First-principles data

the gas-phase dissociative electron attachment e⁻ + CHF2CH2 → CHF2⁻ + CH2, parent molecule: 2,2-difluoroethyl radical by CCSD(T)//ωB97X-D3(BJ) (remark: not checked against measurements) -> thermochemical onset at 0 K 3.66 eV
H-loss channel forming MoCl2⁻ in DEA to gaseous MoHCl2 by CCSD(T)//ωB97X-D3(BJ) (remark: not checked against measurements) -> thermochemical onset at 0 K 0.01 eV
AlBr + H⁻ channel of DEA to gaseous AlHBr by r2SCAN-D4//ωB97X-D3(BJ) (remark: not checked against measurements) -> thermochemical onset at 0 K 1.08 eV
electron-induced dipolar dissociation of gaseous IrFCl into Cl⁻ and IrF⁺ by ωB97M-V//ωB97X-D3(BJ) (remark: not checked against measurements) -> thermochemical onset at 0 K 9.81 eV
gas-phase dissociative electron attachment e⁻ + HfF4(NMe3) → HfF3(NMe3) + F⁻ by B2GP-PLYP-D3(BJ)//ωB97X-D3(BJ) (remark: not checked against measurements) -> thermochemical onset at 0 K 3.71 eV
gas-phase dissociative ionization e⁻ + nPrSH → CH2CH2SH + CH3⁺ + 2 e⁻, parent molecule: 1-propanethiol by PBE0-D3(BJ)//ωB97X-D3(BJ) (remark: not checked against measurements) -> thermochemical onset at 0 K 13.64 eV
the gas-phase dissociative electron attachment e⁻ + SiH2(OiPr) → SiH2⁻ + OiPr by CCSD(T)//ωB97X-D3(BJ) (remark: not checked against measurements) -> thermochemical onset at 0 K 2.74 eV
H-loss channel forming GeH(CF3)⁻ in DEA to gaseous GeH2(CF3) by PBE0-D3(BJ)//ωB97X-D3(BJ) (remark: not checked against measurements) -> thermochemical onset at 0 K 0.56 eV
the gas-phase dissociative electron attachment e⁻ + NEtMe → MeN=CH2 + CH3⁻, parent molecule: ethylmethylaminyl radical by B2GP-PLYP-D3(BJ)//ωB97X-D3(BJ) (remark: not checked against measurements) -> thermochemical onset at 0 K 1.00 eV
gas-phase dissociative ionization e⁻ + InH(OiPr) → InH + OiPr⁺ (rearranged) + 2 e⁻ by B2GP-PLYP-D3(BJ)//ωB97X-D3(BJ) (remark: not checked against measurements) -> thermochemical onset at 0 K 7.55 eV
gas-phase dissociative ionization e⁻ + P(vinyl)2 → P(vinyl) + C2H3⁺ + 2 e⁻ by B2GP-PLYP-D3(BJ)//ωB97X-D3(BJ) (remark: not checked against measurements) -> thermochemical onset at 0 K 11.75 eV
gas-phase ion-pair formation e⁻ + SnMe(CF3) → Sn(CF3)⁺ + CH3⁻ + e⁻ by CCSD(T)//ωB97X-D3(BJ) (remark: not checked against measurements) -> thermochemical onset at 0 K 10.10 eV
electron-induced dipolar dissociation of gaseous WSCl2 into S⁻ and WCl2⁺ by r2SCAN-D4//ωB97X-D3(BJ) (remark: not checked against measurements; a ground state's spin is unsure) -> thermochemical onset at 0 K 11.52 eV
gas-phase dissociative electron attachment e⁻ + Si(allyl)H3 → SiH3 + allyl⁻ by r2SCAN-D4//ωB97X-D3(BJ) (remark: not checked against measurements) -> thermochemical onset at 0 K 2.33 eV
gas-phase dissociative ionization e⁻ + GaH2(NEtMe) → GaH(NEtMe)⁺ + H + 2 e⁻ by PBE0-D3(BJ)//ωB97X-D3(BJ) (remark: not checked against measurements) -> thermochemical onset at 0 K 9.62 eV
the gas-phase dissociative ionization e⁻ + SiBr(OMe) → Si(OMe)⁺ + Br + 2 e⁻ by CCSD(T)//ωB97X-D3(BJ) (remark: not checked against measurements) -> thermochemical onset at 0 K 10.11 eV